Calculated properties

| Formula | Space group | Case | Functional | Remark | Surface energy γ [J/m²] |
|---|---|---|---|---|---|
| CuYTe₂ (11-20) | P3m1, trigonal | - | r²SCAN+rVV10 | - | 0.68 |
| CoFe₄SiB₂ (103) | I4/mcm, tetragonal | - | r2SCAN | - | 2.35 |
| lithium diselenide (0001) | P6₃/mmc, hexagonal | - | r2SCAN | - | 0.35 |
| CuInSeS | I212121 | (101) surface | r2SCAN | - | 0.47 |
| Sc₄O₄SeS₂ (100) | Pc, monoclinic | - | r2SCAN | - | 0.72 |
| germanium dioxide (110) | Pa-3, cubic | - | r2SCAN | - | 1.06 |
| Hf6O | R-3 | (11-26) surface | r2SCAN | - | 2.14 |
| ZnIn2Se4 | P-3m1 | (0001) surface | r²SCAN+rVV10 | - | 0.13 |
| Ni₁₃Co₃ (101) | Amm2, orthorhombic | - | r²SCAN+rVV10 | - | 2.60 |
| Ti4TaOs | C2/m | (110) surface | r2SCAN | - | 2.24 |
| Zr₂AsTe (01-18) | R3m, rhombohedral | - | r2SCAN | - | 0.78 |
| Ga₂As₂Te₅ (0001) | P-3m1, trigonal | - | r²SCAN+rVV10 | - | 0.03 |
| Ga₂CaGeN₄ (102) | I-42m, tetragonal | - | r2SCAN | - | 1.49 |
| Sc₃CO₂ (131) | C2/c, monoclinic | - | r2SCAN | - | 1.34 |
| BeCdSi2Sb4 | I-4 | (103) surface | r2SCAN | may be polar | 0.64 |
| AlLa₄LiO₈ (111) | Cmmm, orthorhombic | - | r2SCAN | - | 1.03 |
| BiLaO₂I₂ (001) | P4mm, tetragonal | - | r²SCAN+D4 | - | 0.12 |
| BiTi₃Te (001) | P2₁/m, monoclinic | - | r2SCAN | - | 0.41 |
| GaAuZr (20-23) | P-6m2, hexagonal | - | PBEsol | - | 1.80 |
| PbTe₃ (001) | P2₁/m, monoclinic | - | r²SCAN+rVV10 | - | 0.24 |
| neodymium oxycarbonate (100) | Cmcm, orthorhombic | - | r²SCAN+rVV10 | - | 0.93 |
| Zn4O3Te | I-42m | (110) surface | r2SCAN | - | 0.47 |
| diopside (calcium magnesium metasilicate) | C2/c, monoclinic | (11-1) surface | r2SCAN | - | 1.22 |
| CaSi₆N₈ (101) | Imm2, orthorhombic | - | r2SCAN | - | 2.20 |
| double perovskite RuGdSr₂O₆ (001) | - | - | r2SCAN | - | 1.15 |
| Co₈Mn (301) | I4/mmm, tetragonal | - | r2SCAN | - | 2.38 |
| Al2Se2S | Imm2 | (011) surface | r2SCAN | - | 0.53 |
| gamma-CuTi (110) | P4/nmm, tetragonal | - | r2SCAN | - | 2.01 |
| Bi₂Au₂Ca₃ (061) | Cmmm, orthorhombic | - | PBEsol | - | 0.66 |
| V₃BO₆ (100) | Pnma, orthorhombic | - | r2SCAN | - | 1.45 |
| Ti₂ErNaO₆ (210) | Pmn2₁, orthorhombic | - | r2SCAN | - | 1.19 |
| CdSr₂As₂ (010) | Cmc2₁, orthorhombic | - | r2SCAN | - | 0.77 |